DFT results

compound; system; method; remark; result
interstitial O in a-InGaZnO4 at a reduced density of 5.24 g/cm³; at a site where it rests at charge 0 as a peroxide ion, with O bonded to Ga at 1.93 Å, Zn at 2.25 Å, In at 2.48 Å, and O bonded to Zn at 2.11 Å, In at 2.15 Å, Zn at 2.38 Å, Fermi level at the conduction band minimum, against ½O2; HISS; "a learned potential made the glass; not checked against measurements, and a related check on crystals missed; one site in one model"; "defect formation energy E^f[X^q] for q = 0 0.64 eV; defect formation energy E^f[X^q] for q = -2 -2.51 eV"
CH2C(C)C(C)CH2 adsorbate on Ru(10-15); -; optB88-vdW//rev-vdW-DF2; the same calculation in rev-vdW-DF2 missed its lab check; energy of formation from CH4(g) and H2(g) 4.98 eV